Crystal; Symmetry; Case; Functional; Remark; Average electron effective mass [m0]; measured
GeSi15; Amm2; +1.5% biaxial strain in the (010) plane, other dimensions held; GFN1-xTB (tight binding); -; 0.36; -
Y2Al3BN6; P3m1, trigonal; -; WC; -; 0.24; -
Ga4NP3; P-4m2, tetragonal; -; DFT (PBE); -; 0.08; -
KLi2AuO2; Ama2, orthorhombic; -; DFT (PBE); -; 1.30; -
Y2GaInN4; Cm; -; DFT (LDA); -; 0.16; -
ScIn2BN4; C2/m; -; revTPSS; doubtful: the gap is so narrow that the bands may be inverted; 0.11; -
Cd6SeTe5; P3m1, trigonal; -; DFT (PBEsol); -; 0.05; -
Ba2SnZrO6; P4/mmm; -; DFT (PBE); -; 0.31; -
CaSnMoO6; P312, trigonal; -; DFT (PBEsol); -; 0.76; -
Y2S2Se; P-3m1; -; RPBE; -; 0.91; -
ZrPCl; P-4m2, tetragonal; at 2 GPa; DFT (LDA); doubtful: the gap is so narrow that the bands may be inverted; 0.16; -
rutile SnO2; P42/mnm, tetragonal; -; AM05; -; 0.14; electron mass = 0.3 m_e (density-of-states)